DFT results

With DFT (PBEsol), we obtain for the band of the bend of NH bonded to Mo and Si (the higher in wavenumber of 2 such; one mode per cell) at the reacting site after the step N-H* + MoO2Cl2 → N-MoO2Cl* + HCl on Si(100)-(2×1), with one NH2 and one H on each dimer, and every NH2 on the same side of the row (1.2 nm² cell) (remark: not checked against measurements; the product may have lower forms; rough, from few k-points) an infrared intensity (per cell, summed over both in-plane directions) of 170 km/mol.